{"compound": "ZrCoNiSi2", "space_group": "I-4m2", "method": "PW91", "density of electronic states g(E) within roughly 0.2 eV on either side of the Fermi level [states/eV per atom]": 0.698, "DOS spin polarization near EF [%]": 11.08, "max. atomic spin moment ms [μB]": 0.346}
{"compound": "NbSn2S6", "space_group": "P-3m1", "system": "external pressure of 4 GPa", "method": "r²SCAN+rVV10", "density of electronic states g(E) within roughly 0.2 eV on either side of the Fermi level [states/eV per atom]": 0.245}
{"compound": "Sn3Ge2Si", "space_group": "P3m1", "method": "r²SCAN", "density of electronic states g(E) within roughly 0.2 eV on either side of the Fermi level [states/eV per atom]": 0.119}
{"compound": "TiMoCN", "space_group": "R3m", "method": "GGA-PBEsol", "density of electronic states g(E) within roughly 0.2 eV on either side of the Fermi level [states/eV per atom]": 0.391, "average Fermi velocity [10⁵ m/s]": 5.302}
{"compound": "ordered Ta0.5Nb0.5C", "space_group": "R-3m", "system": "+2.4% biaxial strain parallel to (0001)", "method": "GGA-PBEsol", "density of electronic states g(E) within roughly 0.2 eV on either side of the Fermi level [states/eV per atom]": 0.343, "average Fermi velocity [10⁵ m/s]": 7.287, "strain energy per atom [meV/atom]": 23.38, "average in-plane normal stress (+ tensile, − compressive) [GPa]": 13.81}
{"compound": "BaN2", "space_group": "C2/c", "system": "-1.2% uniaxial strain along [100]", "method": "GGA-PBEsol", "density of electronic states g(E) within roughly 0.2 eV on either side of the Fermi level [states/eV per atom]": 0.472, "strain energy per atom [meV/atom]": 0.405, "uniaxial stress (+ tensile, − compressive) [GPa]": -0.583}
{"compound": "CoCu", "space_group": "P3m1", "method": "GGA-PBE", "density of electronic states g(E) within roughly 0.2 eV on either side of the Fermi level [states/eV per atom]": 0.532, "average Fermi velocity [10⁵ m/s]": 4.725, "DOS spin polarization near EF [%]": -41.36, "max. atomic spin moment ms [μB]": 1.676}
{"compound": "Ru2Co3Cu5", "space_group": "P-6m2", "system": "+2% biaxial strain in the (10-10) plane", "method": "LDA", "density of electronic states g(E) within roughly 0.2 eV on either side of the Fermi level [states/eV per atom]": 0.934, "DOS spin polarization near EF [%]": -13.19, "max. atomic spin moment ms [μB]": 1.244}
{"compound": "Mo2PS2", "space_group": "R-3m", "method": "r²SCAN+rVV10", "density of electronic states g(E) within roughly 0.2 eV on either side of the Fermi level [states/eV per atom]": 0.619}
{"compound": "VPtS2Se2", "space_group": "P-3m1", "method": "rev-vdW-DF2", "density of electronic states g(E) within roughly 0.2 eV on either side of the Fermi level [states/eV per atom]": 0.516, "DOS spin polarization near EF [%]": 72.20, "max. atomic spin moment ms [μB]": 1.320}
{"compound": "B2 MgAu", "space_group": "Pm-3m", "method": "GGA-PBEsol", "density of electronic states g(E) within roughly 0.2 eV on either side of the Fermi level [states/eV per atom]": 0.271, "average Fermi velocity [10⁵ m/s]": 13.05, "G_Hill [GPa]": 33.20, "polycrystalline Young's modulus (Hill) [GPa]": 89.05, "C11 [GPa]": 112.0, "C12 [GPa]": 84.15}
{"compound": "In5N2P3", "space_group": "Cm", "system": "-1% biaxial strain in the (11-20) plane", "method": "r²SCAN", "density of electronic states g(E) within roughly 0.2 eV on either side of the Fermi level [states/eV per atom]": 0.068, "strain energy per atom [meV/atom]": 1.980, "average in-plane normal stress (+ tensile, − compressive) [GPa]": -1.540}